First-principles data

Q: What does ωB97M-V//ωB97X-D3(BJ) give for the gas-phase dissociation AlMe(NH3)⁺ → Al(NH3)⁺ + CH3 (remark: not checked against measurements)?
A: The ΔE of dissociation at 0 K is 1.45 eV.